## amorphous InGaZnO$_4$ (a-InGaZnO$_4$), O atom (bonded to 2 In, 1 Ga and 1 Zn; to 2 In and 1 Zn without the defect; 3.41 Å from the defect) at interstitial H (charge +1; as a hydroxyl; nearest metals Ga at 2.3 Å, Zn at 2.6 Å, In at 2.8 Å, In at 2.9 Å and In at 3.0 Å)
DFT-r2SCAN results
remark: not checked against measurements; a learned potential made the glass; includes a lasting rearrangement of the glass; without the cell's charged background, about 0.2 eV higher per unit of positive charge; with the core hole its sign may differ
O 1s BE shift (initial state only) vs. mean O BE of the defect-free film: -0.27 eV
initial-state O 1s core-level binding energy shift relative to the same atom in the defect-free structure: 0.79 eV

## non-crystalline In–Ga–Zn oxide with [In]:[Ga]:[Zn] = 3:1:2, O atom (bonded to 3 In and 1 Zn; 3.32 Å from the defect) at interstitial H (charge -1; as H on metal; nearest metals In at 1.7 Å, Ga at 2.9 Å, In at 3.0 Å, In at 3.4 Å and In at 3.4 Å)
DFT-r2SCAN results
remark: not checked against measurements; a learned potential made the glass; usually not the lowest form at this charge; without the cell's charged background, about 0.2 eV higher per unit of positive charge; with the core hole its sign may differ
O 1s BE shift (initial state only) vs. mean O BE of the defect-free film: 0.92 eV
initial-state O 1s core-level binding energy shift relative to the same atom in the defect-free structure: 0.10 eV